First-principles data

In(Si) (site 7 of 10) in SnGe₃Si₁₀ [R3m, no. 160] (sublattice concentration 1/30) was studied in DFT-HSE06, where its density of states N(E) averaged over approximately EF ± 0.4 eV equals 0.091 states/eV per atom.

Within DFT-HSE06, In(Au) (12-fold site) in Au₅SiSb [P4/mmm, no. 123] (sublattice concentration 1/20) is found to have a density of states N(E) averaged over approximately EF ± 0.4 eV of 0.228 states/eV per atom.

Mo(W) in zirconium tungsten cobalt silicide ZrWCoSi₂ [I4̄m2, no. 119] (sublattice concentration 1/5) was studied in DFT-r2SCAN, where its density of states N(E) averaged over approximately EF ± 0.4 eV equals 0.623 states/eV per atom, its spin polarization near EF equals -13.52 %, its net spin magnetic moment per cell equals 10.63 Bohr magnetons and its largest on-site spin moment equals 1.567 Bohr magnetons.

Neutral Pd(Ti) (site 1 of 2) in titanium palladium silicide Ti₂PdSi₂ [C2/m, no. 12] (cell size N_atoms = 30) was studied in r2SCAN+rVV10+SOC, where its density of states N(E) averaged over approximately EF ± 0.4 eV equals 0.533 states/eV per atom.